Task: estimate the hybrid DFT (HSE06) result for Mg2ZnN2 [I4/mmm, no. 139].
Answer: optical dielectric constant 5.67, n 2.38, linear birefringence 0.292, sub-gap reflectivity R 0.167 and electronic polarizability 8.63 Å³ per formula unit

Q: What does DFT (r2SCAN) give for RbCr5S8 [C2/m] (at 600 K)?
A: The median group velocity vg of the heat carriers in the most thermally resistive direction is 1.7 km s⁻¹ and the median phonon scattering time for heat-carrying modes in the direction of poorest heat conduction is 7.3 ps.

Q: What does r2SCAN + SOC give for electron carriers in elpasolite K2NaScF6 (remark: The electrons are so heavy that they may hop rather than move in bands, which the calculation assumes)?
A: The thermoelectric power at 900 K and a carrier density of 1e+18 cm⁻³ is -943 μV K⁻¹, the thermoelectric power at 900 K and a carrier density of 1e+19 cm⁻³ is -745 μV K⁻¹, the thermoelectric power at 900 K and a carrier density of 1e+20 cm⁻³ is -547 μV K⁻¹ and the thermoelectric power at 900 K and a carrier density of 1e+21 cm⁻³ is -348 μV K⁻¹.

Q: What does DFT (r2SCAN) give for CuCo4AlSe8 [F-43m, no. 216] (for T = 600 K)?
A: The median MFP of heat-carrying phonons is 50 nm, the median group velocity of heat-carrying phonons is 2.7 km s⁻¹ and the thermal-conductivity-weighted median phonon lifetime is 19 ps.

Task: estimate the r2SCAN+rVV10 result for AgPSe3 [C2/m, no. 12].
Answer: mean force-constant self-term for Ag 33 N/m, mean force-constant self-term for P 256 N/m and mean force-constant self-term for Se 116 N/m

Task: estimate the HSE06 + SOC result for holes in CsH2PO2 [Pnma] (remark: The holes are so heavy that they may hop rather than move in bands, which the calculation assumes).
Answer: thermoelectric power at 600 K and a carrier density of 1e+18 cm⁻³ 797 μV K⁻¹, thermoelectric power at 600 K and a carrier density of 1e+19 cm⁻³ 599 μV K⁻¹, thermoelectric power at 600 K and a carrier density of 1e+20 cm⁻³ 400 μV K⁻¹ and thermoelectric power at 600 K and a carrier density of 1e+21 cm⁻³ 199 μV K⁻¹

Q: What does r2SCAN + SOC give for holes in AgSO3F [P21] (remark: The holes are so heavy that they may hop rather than move in bands, which the calculation assumes)?
A: The thermoelectric power at 300 K and a carrier density of 1e+18 cm⁻³ is 719 μV K⁻¹, the thermoelectric power at 300 K and a carrier density of 1e+19 cm⁻³ is 520 μV K⁻¹, the thermoelectric power at 300 K and a carrier density of 1e+20 cm⁻³ is 322 μV K⁻¹ and the thermoelectric power at 300 K and a carrier density of 1e+21 cm⁻³ is 124 μV K⁻¹.

Q: What does HSE06 + SOC give for electrons in BaAgRhF6 [P312]?
A: The maximum power factor per unit relaxation time (PF/τ) at 300 K is 13 ×10¹⁰ W/(m K² s), the maximum power factor per unit relaxation time (PF/τ) at 600 K is 13 ×10¹⁰ W/(m K² s) and the maximum power factor per unit relaxation time (PF/τ) at 900 K is 10 ×10¹⁰ W/(m K² s).

Task: estimate the PBEsol on HSE06 bands + SOC result for valence-band holes in chalcopyrite CuBSe2.
Answer: a-axis conductivity mass at 300 K 0.57 m_e and c-axis conductivity mass at 300 K 0.37 m_e

Q: What does HSE06 + SOC give for valence-band holes in LaPS [Pnma, no. 62]?
A: The thermoelectric power at 600 K and a carrier density of 1e+18 cm⁻³ is 657 μV K⁻¹, the thermoelectric power at 600 K and a carrier density of 1e+19 cm⁻³ is 510 μV K⁻¹, the thermoelectric power at 600 K and a carrier density of 1e+20 cm⁻³ is 313 μV K⁻¹ and the thermoelectric power at 600 K and a carrier density of 1e+21 cm⁻³ is 124 μV K⁻¹.

Task: estimate the DFT (r2SCAN) result for sodium indium tungstate (NaInW2O8) [P2/c, no. 13].
Answer: Na-projected ⟨ωph⟩ 196 cm⁻¹, In-projected ⟨ωph⟩ 169 cm⁻¹, W-projected ⟨ωph⟩ 193 cm⁻¹ and O-projected ⟨ωph⟩ 473 cm⁻¹

Task: estimate the DFT (r2SCAN) result for C14 Laves phase ScRe2.
Answer: ħω_ph at 50% of cumulative ρ(77 K) 16 meV

Q: What does DFT (r2SCAN) give for magnesium tin nitride (MgSnN2) [Pna21, no. 33]?
A: The static dielectric constant ε0 is 9.6.

Q: What does DFT (r2SCAN) give for Al(SO4)F [C2/c, no. 15] (for T = 600 K)?
A: The cubic anharmonic force as a percentage of the harmonic force at classical thermal displacements is 17, the 4ph percentage of the scattering rate of heat-carrying modes is 31 and the Wigner coherence term as a percentage of total κL is 19.

Q: What does DFT (r2SCAN) give for Ag3P2O7 [Imma, no. 74] (remark: may be too low, without LO-TO splitting)?
A: The maximum phonon frequency is 1133 cm⁻¹.

Task: estimate the r2SCAN+rVV10 result for RbMg4Sb3 [P4/mmm, no. 123] (remark: without LO-TO splitting).
Answer: ω_max(Γ) 280 cm⁻¹